{"compound": "Y3Cu4Zn2", "space_group": "C2/m", "method": "DFT (r2SCAN)", "formation enthalpy [eV atom⁻¹]": -0.30}
{"compound": "Sn3S2Se4", "space_group": "C2/m, No. 12", "system": "2D form, 1L nanosheet", "method": "SevenNet-0+D3(BJ) (machine-learned potential)", "formation enthalpy [eV atom⁻¹]": -0.38}
{"compound": "Li2SeI6", "space_group": "R-3, No. 148", "system": "2D form, 1L nanosheet", "method": "rVV10", "formation enthalpy [eV atom⁻¹]": -0.80}
{"compound": "Ag5CuAu2", "space_group": "I4/mmm, No. 139", "method": "MACE-MPA-0 (machine-learned potential)", "formation enthalpy [eV atom⁻¹]": 0.00}
{"compound": "AlGa2Ir3", "space_group": "P4/mmm, No. 123", "method": "optB88-vdW", "remark": "doubtful: it includes the strain energy of another functional's geometry", "formation enthalpy [eV atom⁻¹]": -0.50}
{"compound": "Sn2Pb3Se2Te3", "space_group": "C2/m, No. 12", "method": "SCAN", "remark": "doubtful: it includes the strain energy of another functional's geometry", "formation enthalpy [eV atom⁻¹]": -0.37}
{"compound": "Hf2Ni2BiSb", "space_group": "C2/m", "method": "vdW-DF", "remark": "doubtful: it includes the strain energy of another functional's geometry", "formation enthalpy [eV atom⁻¹]": -0.32}
{"compound": "Cu8Ti3", "space_group": "C2/m", "method": "PET-OMat-S (machine-learned potential)", "formation enthalpy [eV atom⁻¹]": -0.06}